HSE predicts that a vacancy of Si next to interstitial F in 4H-SiC (P63mc) (4H polytype, charge 0, spin 3/2, on the hexagonal site of Si, about Cs symmetry, nucleus: C with 4 Si at 1.87 to 1.89 Å, 2.86 Å from the atom with the most spin, mean of 2 alike) (remark: a state with opposed spins is lower; not HSE06's ground state) has a carbon-13 contact hyperfine coupling of 7.79 MHz, an anisotropic ¹³C HFC A_aniso (A∥ = A_iso + 2A_aniso) of 1.49 MHz, a ∫(ρ↑ − ρ↓) dV over the atom's Voronoi cell of 0.041 electrons, a PAW-sphere s spin population of the atom of 0.004 electrons and a p-orbital spin population in the atom's PAW sphere of 0.021 electrons.